Calculated properties

[optB88-vdW] Mg6RhIn2 (P31m) (remark: doubtful): electronic density of states near the Fermi level (within about 0.4 eV) = 0.365 states/eV per atom
[HSE06] InSb (Cmcm), Ga substituting for In (site 1 of 2), 16.7% Ga: electronic density of states near the Fermi level (within about 0.4 eV) = 0.300 states/eV per atom
[r2SCAN+D3(BJ)-ATM] Ag6Cu (R-3, No. 148), neutral neon at an interstitial site, 28-atom cell: electronic density of states near the Fermi level (within about 0.4 eV) = 0.250 states/eV per atom
[r²SCAN] Pd2AgTe4 (Fd-3m, No. 227), substitutional sodium on the silver site, 1 in 8: electronic density of states near the Fermi level (within about 0.4 eV) = 0.559 states/eV per atom
[HSE03] Nb10Sn7 (P-31m, No. 162), neutral niobium interstitial, 34-atom cell: electronic density of states near the Fermi level (within about 0.4 eV) = 0.511 states/eV per atom
[WC] RhPt8Pd2 (C2/m): electronic density of states near the Fermi level (within about 0.4 eV) = 1.581 states/eV per atom
[HISS] BaBi4O6Br2 (I4/mmm, No. 139), neutral missing bismuth atom (site 2 of 2), 26-atom cell: electronic density of states near the Fermi level (within about 0.4 eV) = 0.107 states/eV per atom
[WC] Sr3Mg2Au4Ga2 (P-3m1, No. 164), neutral gallium antisite on the magnesium site, 33-atom cell: electronic density of states near the Fermi level (within about 0.4 eV) = 0.530 states/eV per atom